Simulation summary

Task: estimate the r2SCAN result for Li4NiCuN2 [P6/mmm, hexagonal] (remark: the magnetic order is undecided).
Answer: magnetic moment 0.13 μB/atom

Q: What does r2SCAN give for Mn2NiPtSb2 [P-4m2, tetragonal]?
A: The magnetic moment is 1.38 μB/atom.

Q: What does r2SCAN give for NaBaP [P-62m, hexagonal]?
A: The magnetic moment is 0.00 μB/atom.

Q: What does r2SCAN+rVV10 give for CdRh2Se4 [Fd-3m]?
A: The magnetic moment is 0.00 μB/atom.

Q: What does r2SCAN give for SrPt [Fm-3m, cubic]?
A: The magnetic moment is 0.00 μB/atom.

Q: What does r2SCAN0 give for BaMgF4 [I41/a]?
A: The magnetic moment is 0.00 μB/atom.

Task: estimate the r2SCAN result for RbHBrF [Ima2, orthorhombic].
Answer: magnetic moment 0.00 μB/atom

Q: What does HSE06 give for Ac2NiCoO6 [R-3, rhombohedral]?
A: The magnetic moment is 0.30 μB/atom.

Task: estimate the r2SCAN+rVV10 result for KCu2NbSe4 [Ama2, orthorhombic].
Answer: magnetic moment 0.00 μB/atom

Q: What does r2SCAN+rVV10 give for AuI [P4_2/ncm, tetragonal]?
A: The magnetic moment is 0.00 μB/atom.

Task: estimate the r2SCAN result for W3Re3Si2B [P-62m].
Answer: magnetic moment 0.00 μB/atom

Task: estimate the r2SCANh result for full-Heusler Ru2TiSn.
Answer: magnetic moment 0.00 μB/atom